Calculations on a surface F atom (bonded to Hf; 0.5 Å below the adsorbate-free surface's top heavy atom) beside intact adsorbed acetic acid on HfO₂(1̄11) (monoclinic, fluorinated, F coverage 18.3 nm⁻²) (at a coverage of 0.76/nm²) with r²SCAN ΔSCF on r²SCAN+rVV10 geometries (remark: its lab check passed, but had no case like this; the surface is metastable, as it has a lower form; a bond of the surface opens) yield a core-level F 1s binding energy (from the vacuum level of the adsorbate-free surface, calibrated to one measured line) of 691.16 eV.